## single Ge adatom on the Al(111) surface
r2SCAN+rVV10 results
remark: not checked against measurements
adsorption energy from the free atom (negative if bound): -3.816 eV

## lone Ta adatom on 3% biaxially compressed Ru(0001)
r2SCAN+rVV10 results
remark: this method missed its lab check on metal adatoms
adsorption energy from the free atom (negative if bound): -7.780 eV